Simulation summary

O diffusion along the Σ3 (111)[1-10] symmetric tilt grain boundary in fcc Al by r²SCAN (remark: this method missed its lab check) -> migration barrier of the interstitial O (along [1-10]) 0.97 eV, migration barrier of the interstitial O (along [11-2]) 0.97 eV
H-adsorbed Cu(110) (θ = 5.6 H/nm², initially adsorbate-free surface), 0.72 nm² slab cell by r2SCAN+rVV10 (remark: from a provisional projection) -> mean ICOHP of the intact back bonds to Cu before the modification (surface Cu bonded to 1 H of the added atoms) -0.88 eV, mean ICOHP of the intact back bonds to Cu after the modification (surface Cu bonded to 1 H of the added atoms) -0.81 eV
surface reaction BHOC(CH₃)(CHC(CH₃)(O))_ads → acac_ads + BH_ads on Mo(110), acac: acetylacetonate by RPBE//rev-vdW-DF2 -> activation barrier from the adsorbed reactant 1.07 eV
gas-phase ion-pair formation e⁻ + Ta(NMe2) → Ta⁺ + NMe2⁻ + e⁻ by PBE0-D3(BJ)//ωB97X-D3(BJ) (remark: not checked against measurements; an atom's spin-orbit lowering may be too small) -> thermochemical threshold energy at 0 K 10.57 eV
amorphous indium gallium oxide with an atomic In:Ga ratio of 1:5, Ga atom (bonded to 4 O; 3.93 Å from the defect) at an O vacancy holding two H (charge 0; as two H on metals; the missing O was bonded to 3 Ga; nearest metals Ga at 2.0 Å, Ga at 2.0 Å, Ga at 2.5 Å, Ga at 3.2 Å and Ga at 3.6 Å) by r²SCAN (remark: such values missed their lab check; a learned potential made the glass) -> quadrupole coupling C_Q of ⁷¹Ga -13.9 MHz, field-gradient asymmetry η 0.73
isolated neutral Mg–Mn diatomic system, spin treatment: unrestricted, state: lowest found by scalar-relativistic r2SCAN -> expectation value of S² (0.15 Å apart) 0.80, expectation value of S² (0.2 Å apart) 0.78, expectation value of S² (0.25 Å apart) 0.76, expectation value of S² (0.3 Å apart) 0.75, expectation value of S² (0.35 Å apart) 0.77, expectation value of S² (0.4 Å apart) 0.77
SiH(NMe2)3 adsorbed on bare anatase TiO2(101), coverage 0.86 per nm², reacted: its Si on 1 O, rearranged, and in the adsorbate 1 Si-H bond opened and 1 N-H bond formed by r2SCAN+rVV10 (remark: not checked against measurements; electrons probably enter the slab's conduction band, so it's sensitive to the cell and method; other products may be lower) -> reactive adsorption energy from the gas (negative if exothermic) -1.94 eV
OH-terminated amorphous Al₂O₃ (7.2 OH nm⁻²), reaction [C4H12NSi]* + Mo(C6H6)2 → [C4H12NSi]Mo(C6H6)* + C6H6 at a full inhibitor layer of bis(dimethylamino)dimethylsilane (bound by SiMe2(NMe2)2 + H* → SiC4H12N* + C2H7N; 1.8 per nm²), lateral cell area 1.11 nm², under 10 Pa of gas by transition-state theory on r2SCAN+rVV10 (remark: not checked against measurements; a structure isn't fully relaxed; from a constrained structure, not a true saddle; one patch of a glass that a learned potential made; the slab has a lower form; the true top may be higher; with estimated vibrations) -> log10 of the net rate per site in s⁻¹, ignoring competing reactions (150 °C) -20.7, log10 of the net rate per site in s⁻¹, ignoring competing reactions (250 °C) -16.6, log10 of the net rate per site in s⁻¹, ignoring competing reactions (350 °C) -13.7
Cu2O(100) with 5.6 bridging OH per nm² (a model of copper's native oxide), reaction O-H* + Ru(tmm)(CO)3 → O-Ru(CO)3(tmm·H)* (Ru(tmm)(CO)3 = tricarbonyl(trimethylenemethane)ruthenium) at a full inhibitor layer of acetic acid (bound by AcOH + OH* → C2H3O2* + H2O; 5.6 per nm²), less one molecule per cell,, 1.43 nm² cell, gas at 10 Pa by transition-state theory on HSE06-D3(BJ)//r2SCAN+rVV10 (remark: not checked against measurements; other bonds change too; with estimated vibrations) -> log10 of the rate constant of the reaction from the adsorbed state in s⁻¹ (250 °C) -7.4
Ru(0001)-(2×2) with 0.25 ML of O in hcp sites, Cl atom (in ClMoO2; bonded to Mo) of reacted MoO2Cl2 (split into ClMoO2 (on O and Ru) and Cl (on Ru)), 0.99 nm⁻² coverage by r2SCAN ΔSCF on r2SCAN+rVV10 geometries (remark: not checked against measurements; other products may be lower) -> core-level Cl 2p3/2 binding-energy shift (relative to Cl bonded to Mo in gaseous MoO2Cl2, after adding the adsorbate-free surface's work function) -3.00 eV, initial-state part of the Cl 2p3/2 shift (relative to Cl bonded to Mo in gaseous MoO2Cl2, after adding the adsorbate-free surface's work function) -0.68 eV, final-state (screening) part of the Cl 2p3/2 shift (relative to Cl bonded to Mo in gaseous MoO2Cl2, after adding the adsorbate-free surface's work function) -2.32 eV
L12 HfIr₃ by RPBE + Boltzmann transport with electron-phonon scattering (remark: the same calculation in r2SCAN missed its lab check on Hall coefficients for a constant mean free path) -> ordinary weak-field Hall coefficient at 295 K (negative if electron-like) 3.92 ×10⁻¹⁰ m³/C, phonon-limited Hall mobility at 295 K 31 cm²/(V s)
oxygen vacancy in low-density amorphous InGaZnO₄ (5.53 g/cm³), independent structural model 6 with 168 atoms by HSE06 (relaxed in HSE06) (remark: a learned potential made the glass; not checked against measurements) -> long-range migration barrier from the deepest site (charge +2) 1.33 eV
amorphous-phase Al₂SiO₅, one N2 molecule, lowest-energy interstitial site of one cell, centre 2.71 Å from the nearest pristine host atom, shortest contact with the host N···Al 2.34 Å by rev-vdW-DF2 on r2SCAN+rVV10 geometries (remark: not checked against measurements; a learned potential made the glass) -> solution energy (from the free gas, negative if bound) -0.30 eV
Rh (Fm3̄m, cubic), freestanding 2.29-nm-thick (110)-oriented thin film, 17 ML thick by PBEsol on rescaled r2SCAN geometries (remark: not checked against measurements) -> excess energy over the bulk crystal (0 K) 0.211 eV/atom, excess energy per nominal surface area (0 K) 2.84 J/m²
the gas-phase dissociative electron attachment e⁻ + BClBr2 → BClBr⁻ + Br by B2GP-PLYP-D3(BJ)//ωB97X-D3(BJ) (remark: not checked against measurements) -> thermochemical threshold energy at 0 K 2.83 eV
initially clean InP(110) after adsorption of 12.2 H atoms per nm², 1.47 nm² slab cell by r2SCAN+rVV10 (remark: a rebuilt layer, which a real surface needn't reach; this method missed its lab check on level shifts) -> highest occupied level of the slab's upper half (relative to vacuum) -5.16 eV, lowest unoccupied level of the slab's upper half (relative to vacuum) -2.81 eV